| formula | system | functional | remark | result |
|---|---|---|---|---|
| Ce-doped polar orthorhombic ZrO2 (Pca2₁) with Ce on 6.25% of cation sites | (111) film, equibiaxial strain +3%, one SQS realization, cell contents Zr30Ce2O64 | r2SCAN | not checked against measurements | calculated E_gap (counting any defect levels) 2.29 eV |
| polar dissociation of an isolated Si2F6 molecule to SiF3SiF2⁺ and F⁻ by electron impact | parent molecule: hexafluorodisilane | r²SCAN-D4//ωB97X-D3(BJ) | not checked against measurements | 0 K thermochemical threshold energy 11.76 eV |